We ran PBEsol on a (11-20)-oriented surface of Ga2AlSbAs2 (space group P3m1) (6.2 Å film) and found that its electron affinity (EA) is 4.91 eV.

When a nanosheet of GeAsSe is calculated with HSEsol, the electron affinity (EA) is 3.53 eV.

We ran PBEsol on a (010)-oriented surface of TaVO5 (space group P21/m) (5.6 Å film) and found that its electron affinity (EA) is 4.89 eV.

When a (001)-oriented surface of sodium hexafluorobismuthate (NaBiF6) (space group Fm-3m) (8.6 Å film) is calculated with r2SCAN, the electron affinity (EA) is 6.77 eV.

We ran PBEsol on a (11-20)-oriented surface of Ga2AlPAs2 (space group P3m1) (10.0 Å film) and found that its electron affinity (EA) is 4.45 eV.

We ran BLYP on a (0001)-oriented surface of InCu3O2 (space group R-3m) (13.0 Å film) and found that its electron affinity (EA) is 3.69 eV.

Measurements on AlN (wurtzite, P63mc) find an electron affinity of 1.9 eV (298 K). When a (10-10)-oriented surface of wurtzite aluminium nitride (space group P63mc) (13.5 Å film) is calculated with PBEsol, the electron affinity (EA) is 3.02 eV.

Experimentally, InN (P63mc) has an electron affinity of 5.8 eV. We ran revPBE+D3(BJ) on a (110)-oriented surface of indium mononitride (InN) (space group F-43m) (8.8 Å film) and found that its electron affinity (EA) is 4.55 eV.